DFT results

| compound | symmetry | experimental value | method | calculated Eg [eV] |
|---|---|---|---|---|
| åkermanite-type Ba2MnGe2O7 | - | - | HSE06 | 3.6 |
| brookite TiO2 | Pbca | band gap = 3.2 eV (brookite, direct) | DD-RSH-CAM | 4.7 |